According to MS-B86bl, CSe2 (Cmce) has a median of the optical transition energies of 3.535 eV.
At the mBJ level, tetragonal strontium stannate (I4/mcm, no. 140) shows a median of the optical transition energies of 10.66 eV.
According to DFT (PBEsol), Hf₂ZrSiO₈ (P4̄2m, no. 111) has a median of the optical transition energies of 8.976 eV.
At the EV93 level, CuAlSnSe₄ (I4̄, no. 82) shows a median of the optical transition energies of 4.671 eV.